When P incorporated on the Ge sublattice (PGe) (site 2 of 3) in Ge2 Si1 in C2221 (site fraction 1/32) is calculated with r²SCAN+SOC (remark: doubtful: it includes the strain energy of another functional's geometry), the ΔE_sub is 0.46 eV. When Mg incorporated on the Zn sublattice (MgZn) (site 2 of 2) in Cd1 S3 Zn2 in P63mc (site fraction 1/16) is calculated with PET-OMat-S (machine-learned potential), the ΔE_sub is -1.22 eV.